Calculated properties

compound	symmetry	system	theory	surface energy γ [J/m^2]
Mg2Sr3O5	Immm	(1 0 7)-oriented surface	DFT-r2SCAN	0.80